First-principles data

According to PBEsol on rescaled r2SCAN geometries, a freestanding (101) thin film (t = 1.19 nm) of MoSi2 in I4/mmm (12 atomic layers, both faces Si-terminated and cut 0.99 Å above the next Mo layer, 300 K, current along [010]) (remark: not checked against measurements) has a ballistic conductance per unit width for a Fermi level shift of -0.2 eV of 8.42 G₀/nm, a ballistic conductance per unit width for a Fermi level shift of -0.1 eV of 8.31 G₀/nm, a ballistic conductance per unit width for a Fermi level shift of +0.1 eV of 6.72 G₀/nm and a ballistic conductance per unit width for a Fermi level shift of +0.2 eV of 5.25 G₀/nm. At the DFT (r2SCAN) level, a freestanding (110) thin film (t = 2.95 nm) of AlRu in Pm-3m (14 atomic layers, with 7.9 H atoms/nm² adsorbed in an ordered layer on the top face, 300 K, current along [1-10]) (remark: not checked against measurements; a slightly lower magnetic state may exist) shows a ballistic conductance per unit width for a Fermi level shift of -0.2 eV of 37.5 G₀/nm, a ballistic conductance per unit width for a Fermi level shift of -0.1 eV of 35.1 G₀/nm, a ballistic conductance per unit width for a Fermi level shift of +0.1 eV of 30.1 G₀/nm and a ballistic conductance per unit width for a Fermi level shift of +0.2 eV of 26.8 G₀/nm. At the PBEsol + non-self-consistent spin-orbit coupling on rescaled r2SCAN geometries level, a freestanding (10-10) thin film (t = 0.56 nm) of Pd2Si in P-62m (7 atomic layers, both faces Pd-terminated and cut 0.34 Å above the next Si layer, 300 K, current along [0001]) (remark: not checked against measurements) shows a ballistic conductance per unit width for a Fermi level shift of -0.2 eV of 3.27 G₀/nm, a ballistic conductance per unit width for a Fermi level shift of -0.1 eV of 3.25 G₀/nm, a ballistic conductance per unit width for a Fermi level shift of +0.1 eV of 2.29 G₀/nm and a ballistic conductance per unit width for a Fermi level shift of +0.2 eV of 2.33 G₀/nm. At the PBEsol on rescaled r2SCAN geometries level, a free-standing 1.24 nm thick (111) film of NiSi2 in Fm-3m (12 atomic layers, both faces Si-terminated and cut 0.78 Å above the next Ni layer, with 8 Cl atoms/nm² adsorbed in an ordered layer on the top face, 300 K, current along [10-1]) (remark: not checked against measurements) shows a ballistic conductance per unit width for a Fermi level shift of -0.2 eV of 8.04 G₀/nm, a ballistic conductance per unit width for a Fermi level shift of -0.1 eV of 7.64 G₀/nm, a ballistic conductance per unit width for a Fermi level shift of +0.1 eV of 8.19 G₀/nm and a ballistic conductance per unit width for a Fermi level shift of +0.2 eV of 8.88 G₀/nm.